Simulation summary

Formula & Symmetry & System & Theory & Remark & Result \\
\hline
(11$\bar{2}$0)-oriented MgIn$_{3}$Sb$_{3}$Te surface & R3m & - & r2SCAN+rVV10 & - & specific surface energy 0.51 J/m^2 \\
SrTcO$_{3}$ & P6$_{3}$/mmc & - & r2SCAN with the gap of HSE06, with independent particles & - & k (film, λ = 365 nm) 1.33; refractive index n of the film at 365 nm 3.34 \\
TiMo$_{4}$N$_{3}$ & I4/mmm & - & DFT-LDA & - & total magnetic moment per atom 0.00 μB/atom \\
Pb$_{3}$Cu$_{2}$O$_{4}$ & Im$\bar{3}$m & - & r2SCAN+U & - & calculated lowest direct bandgap 2.62 eV \\
yttrium aluminum monoclinic & P2$_{1}$/c & - & r2SCAN0 & - & static dielectric constant κ 12.6 \\
Ba$_{2}$SrFeMo$_{2}$O$_{9}$ & P4mm & - & r2SCAN meta-GGA & - & total magnetic moment per atom 0.00 μB/atom \\
Co$_{2}$BeB$_{2}$ & Cmmm & - & r2SCAN meta-GGA & - & mean atomic volume 7.8 A^3/atom \\
NdLuF$_{6}$ & P321 & - & HSE06 hybrid DFT & 4f levels left out & calculated band-gap energy 9.98 eV \\
Ru3Ge4As3 & Im-3m & - & r2SCAN meta-GGA & - & E$_{f}$ -0.23 eV atom⁻¹ \\
LaGaN$_{2}$ & Pbca & - & r2SCAN meta-GGA & - & D$_{calc}$ 6.67 g/cm3; cohesive energy (E$_{coh}$) 5.04 eV atom⁻¹ \\
ZrPdPt$_{2}$ & Cmcm & spin-orbit: if heavy & Ziman's formula (on r2SCAN's electron-phonon coupling, with PBEsol's spin-orbit correction) & - & d ln ρ$_{e}$-ph/dT at room temperature (r2SCAN, SOC-corrected where applicable) 0.356 % per K \\
Na$_{3}$Ag$_{2}$AuS$_{3}$ & Cmcm & - & r2SCANh & - & mean atomic volume 27.8 A^3/atom \\
CuAu-ordered Ga$_{0.5}$Al$_{0.5}$N & - & - & DD-r2SCANH with spin-orbit coupling & - & calculated band-gap energy 4.90 eV \\
BeAl$_{2}$GeN$_{4}$ & Pmn2$_{1}$ & temperature: 300 & r2SCAN meta-GGA & - & lattice thermal conductivity along [001] at room temperature obtained by solving the BTE with r2SCAN force constants 77.46 W/m·K \\
ZrNbC2 & R-3m & spin-orbit: if heavy & isotropic Eliashberg theory in r2SCAN & - & isotropic Migdal–Eliashberg critical temperature 6.5 K \\
AsTe$_{2}$ & P$\bar{3}$m1 & - & r2SCAN+D4 & - & total magnetic moment per atom 0.00 μB/atom \\